Computed values

| crystal | symmetry | system | measured | theory | result |
|---|---|---|---|---|---|
| iodine pentafluoride | #107 | - | IF5 (C2/c): density = 3.678 g/cm³ (273.15 K) | vdW-DF-cx | density ρ 3.26 g/cm3; ΔE vs. competing phases 23 meV/atom |
| BaCu | #194 | - | - | DFT-r2SCAN | density ρ 4.66 g/cm3; E_coh 3.00 eV atom⁻¹; DOS at EF 0.48 per eV per atom |
| PdAsP | #198 | - | - | DFT-r2SCAN | density ρ 6.92 g/cm3; ΔE vs. competing phases 47 meV/atom; E_coh 3.83 eV atom⁻¹; DOS at EF 0.05 per eV per atom |
| ZrIr2Si2 | I4/mmm | - | - | DFT-r2SCAN | density ρ 11.42 g/cm3; ΔE vs. competing phases 17 meV/atom; E_coh 6.85 eV atom⁻¹; DOS at EF 0.31 per eV per atom |
| AcPdGe₃ | #107 | - | - | DFT-r2SCAN | density ρ 8.65 g/cm3; ΔE vs. competing phases -20 meV/atom; E_coh 4.55 eV atom⁻¹; DOS at EF 0.22 per eV per atom |
| K₆CuBiO₂ | #12 | - | - | r2SCAN+rVV10 | density ρ 3.19 g/cm3; ΔE vs. competing phases 18 meV/atom; E_coh 2.71 eV atom⁻¹ |
| Ba₂ScAlPo₅ | #36 | - | - | DFT-r2SCAN | density ρ 6.81 g/cm3; ΔE vs. competing phases 11 meV/atom; E_coh 3.76 eV atom⁻¹ |
| barium sulfate | #160 | - | BaSO4 (Pnma): cohesive energy = 2929 kJ/mol, or 5.06 eV per atom (298 K, enthalpy of atomisation at 298.15 K); BaSO4 (orthorhombic, Pnma): density = 4.5 g/cm³ (298 K) | DFT-r2SCAN | density ρ 4.26 g/cm3; E_coh 5.10 eV atom⁻¹ |
| NdRhCuGe₂ | #67 | - | - | DFT-r2SCAN | density ρ 8.50 g/cm3; DOS at EF 0.363 per eV per atom |
| SrLaAl₄ | #191 | - | - | DFT-r2SCAN | density ρ 3.42 g/cm3; E_coh 3.75 eV atom⁻¹; DOS at EF 0.35 per eV per atom |
| ScNiGe | #62 | - | - | DFT-r2SCAN | density ρ 6.34 g/cm3; ΔE vs. competing phases -59 meV/atom; E_coh 5.04 eV atom⁻¹; DOS at EF 0.43 per eV per atom |
| SrGaC₃ | #166 | - | - | DFT-r2SCAN | density ρ 4.22 g/cm3; E_coh 5.79 eV atom⁻¹; DOS at EF 0.24 per eV per atom |
| Ac2SbTe | I41/amd | - | - | DFT-PBEsol | density ρ 7.94 g/cm3; DOS at EF 0.42 per eV per atom |
| TlBO₃ | #182 | - | - | r2SCAN+rVV10 | density ρ 7.56 g/cm3; ΔE vs. competing phases 41 meV/atom; E_coh 5.15 eV atom⁻¹ |
| orthorhombic lanthanum indate | - | - | - | DFT-r2SCAN | density ρ 7.12 g/cm3; ΔE vs. competing phases -31 meV/atom; E_coh 5.77 eV atom⁻¹ |
| Tl₈Sm₇InSe₁₆ | #166 | - | - | r2SCAN+rVV10 | density ρ 7.17 g/cm3; ΔE vs. competing phases 16 meV/atom |
| strontium tetraborate | #31 | - | density = 4 g/cm³ | DFT-r2SCAN | density ρ 4.01 g/cm3; ΔE vs. competing phases -24 meV/atom; E_coh 6.69 eV atom⁻¹ |
| LiNbO3-type lead nickelate | - | - | - | r2SCAN+U | density ρ 8.81 g/cm3; ΔE vs. competing phases -19 meV/atom |
| ZrReGe | P-62m | - | - | DFT-r2SCAN | density ρ 11.62 g/cm3; E_coh 6.33 eV atom⁻¹; DOS at EF 0.254 per eV per atom |
| AcRhSb | #187 | spin-unpolarized | - | DFT-r2SCAN | density ρ 9.25 g/cm3; E_coh 4.87 eV atom⁻¹; DOS at EF 0.72 per eV per atom |
| AcIrGaSn2 | I4mm | - | - | DFT-r2SCAN | density ρ 10.03 g/cm3; ΔE vs. competing phases -36 meV/atom; E_coh 4.71 eV atom⁻¹; DOS at EF 0.27 per eV per atom |
| Cd₃Sc₂O₆ | #12 | - | - | DFT-r2SCAN | density ρ 6.03 g/cm3; ΔE vs. competing phases 95 meV/atom; E_coh 4.92 eV atom⁻¹ |
| ZnIn₂Ga₂O₇ | #194 | - | - | DFT-r2SCAN | density ρ 6.31 g/cm3; E_coh 4.42 eV atom⁻¹; DOS at EF 0.09 per eV per atom |
| Ba₃PtN | #62 | - | - | r2SCAN+rVV10 | density ρ 7.30 g/cm3; E_coh 4.19 eV atom⁻¹; DOS at EF 0.623 per eV per atom |
| TbNi₂B₅C | #38 | - | - | DFT-PBEsol | density ρ 7.20 g/cm3; DOS at EF 0.31 per eV per atom |
| RbIr₂P₂ | #139 | - | - | r2SCAN+rVV10 | density ρ 8.49 g/cm3; E_coh 5.34 eV atom⁻¹; DOS at EF 0.22 per eV per atom |
| PdHg₂ | #164 | - | - | DFT-r2SCAN | density ρ 14.26 g/cm3; ΔE vs. competing phases 155 meV/atom; E_coh 1.70 eV atom⁻¹; DOS at EF 0.28 per eV per atom |
| Zn₂GaSe₃Br | #1 | - | - | DFT (LDA) | density ρ 5.27 g/cm3 |
| BeInF₅ | #2 | - | - | r2SCAN+rVV10 | density ρ 3.85 g/cm3; ΔE vs. competing phases 26 meV/atom; E_coh 4.67 eV atom⁻¹ |
| Ca(HF)(AsF₆)₂ | #14 | - | - | DFT-r2SCAN | density ρ 3.15 g/cm3; ΔE vs. competing phases 1 meV/atom; E_coh 3.86 eV atom⁻¹ |
| Li₂GeTeO₆ | #146 | - | - | DFT-r2SCAN | density ρ 4.96 g/cm3; ΔE vs. competing phases -19 meV/atom; E_coh 4.38 eV atom⁻¹ |
| strontium hexafluorotitanate | #148 | - | - | DFT-r2SCAN | density ρ 4.09 g/cm3; E_coh 5.40 eV atom⁻¹ |